Ti3PtO [Pm-3m] by optB88-vdW (remark: doubtful: it includes the strain energy of another functional's geometry) => ΔH<sub>f</sub> -1.67 eV atom⁻¹
tetragonal Sc<sub>3</sub>HfZn<sub>4</sub> [P4/mmm] by r2SCAN+SOC => density of states within about 0.2 eV of the Fermi energy 0.752 states/eV per atom
hexagonal MgZrPd<sub>2</sub> [P6<sub>3</sub>/mmc] by PET-OMAD-S (machine-learned potential) => C<sub>44</sub> 29.41 GPa, VRH Poisson's ratio 0.358, longitudinal wave velocity of the polycrystalline aggregate 4.769 km s⁻¹, polycrystalline shear wave velocity 2.242 km s⁻¹, θ<sub>D</sub> from elastic constants 289.3 K
monoclinic FrHgCu<sub>2</sub>S<sub>2</sub> [C2/m] by DFT-PBEsol => bulk modulus K 22 GPa
orthorhombic Sc<sub>8</sub>BiSbTe<sub>6</sub> [Fmm2], under uniaxial strain of +1% in the [010] direction by DFT-r2SCAN => density of states within about 0.4 eV of the Fermi energy 0.619 states/eV per atom, strain-induced change in total energy 0.675 meV atom⁻¹, σ<sub>uniaxial</sub> (tensile > 0) 0.693 GPa
TaMnNi2 [I4/mmm] by BEEF-vdW => magnetization M 0.62 Bohr magnetons per atom
tetragonal FePb<sub>2</sub>TaO<sub>6</sub> [I4/m] by MACE-MPA-0 (machine-learned potential) (remark: not the ground state) => volume 13.3 Å^3/atom
orthorhombic NOCl [Pnma], under 4 GPa by r2SCAN+D3(BJ) => calculated lowest direct bandgap 1.852 eV
monoclinic PbZrTi<sub>2</sub>O<sub>7</sub> [P2<sub>1</sub>/m] by r2SCAN+rVV10 => calculated lowest direct bandgap 2.854 eV
hexagonal Ti<sub>5</sub>Pb<sub>3</sub> [P6<sub>3</sub>/mcm], under uniaxial strain of +1.2% in the [0001] direction by DFT-r2SCAN => density of states within about 0.4 eV of the Fermi energy 0.965 states/eV per atom, strain-induced change in total energy 1.383 meV atom⁻¹, σ<sub>uniaxial</sub> (tensile > 0) 2.173 GPa
orthorhombic W<sub>6</sub>CoPtNi<sub>4</sub> [Amm2] by DFT-PBEsol => ΔH<sub>f</sub> -0.01 eV atom⁻¹
Y2AuZn3 [P4mm] by DFT-HSE06 => density of states within about 0.2 eV of the Fermi energy 0.456 states/eV per atom